Simulation summary

r2SCAN+rVV10 predicts that the reaction N-H* + Ru(EtCp)2 → N-Ru(EtCp)* + EtCpH (Ru(EtCp)2 = bis(ethylcyclopentadienyl)ruthenium) at a full inhibitor layer of HCOOH (bound by HCOOH + NH2* → CHO2* + NH3; 4.3 per nm²) on amorphous Si3N4 with 4.3 NH2 and 4.3 NH per 100 Å² of surface (in-plane cell area 1.16 nm²) (remark: one patch of a glass that a learned potential made; the slab has a lower form) has a transition-state Bader charge of the reacting N atom of -1.98 e, a transition-state Bader charge of the reacting H atom of 0.13 e, a transition-state Bader charge of the reacting Ru atom of 0.76 e and a transition-state Bader charge of the reacting C atom of -0.16 e.